Calculated properties

| crystal | case | functional | result |
|---|---|---|---|
| the first transition state in the aqueous cleavage of the Ga-As bond of Ga(OH)2(H2O)-AsH2 (a cluster model of GaAs) by acid hydrolysis with H3O⁺ | 4 further explicit waters, etchant at 1 mol/L, hydrolysis; at this point: 3 H transfers | ωB97M-V/SMD//B3LYP-D4 | Wiberg bond order between the central Ga and the leaving As 0.82; partial charge on the central Ga from IAO population analysis 1.16 e; leaving As atom charge (IAO) 0.12 e |
| the first transition state in the aqueous cleavage of the Ga-As bond of Ga(OH)2(H2O)-AsH2 (a cluster model of GaAs) by H3PO4 | 6 further explicit waters, etchant at 1 mol/L, a path on which the metal first binds the new group; at this point: Ga-O forms | ωB97M-V/SMD//B3LYP-D4 | Wiberg bond order between the central Ga and the leaving As 1.02; partial charge on the central Ga from IAO population analysis 1.02 e; leaving As atom charge (IAO) -0.08 e; Wiberg bond index of the forming Ga–O bond 0.16 |
| second transition state in the aqueous oxidation of the Ga-As bond of GaCl2(H2O)-AsH2 (a cluster model of GaAs) by H2O2 | 3 further explicit waters, etchant at 1 mol/L, multistep oxidation; at this point: Ga-As breaks | ωB97M-V/SMD//B3LYP-D4 | Wiberg bond order between the central Ga and the leaving As 0.23; partial charge on the central Ga from IAO population analysis 0.98 e; leaving As atom charge (IAO) 0.66 e |
| transition state 3 in the aqueous-phase Ga–As scission of the GaAs model cluster Ga(OH)2(H2O)-AsH2 by HBr | 3 further explicit waters, etchant at 1 mol/L, its parts already together, a path on which the metal first binds the new group; at this point: Ga-As breaks | ωB97M-V/SMD//B3LYP-D4 | Wiberg bond order between the central Ga and the leaving As 0.31; partial charge on the central Ga from IAO population analysis 1.05 e; leaving As atom charge (IAO) 0.23 e |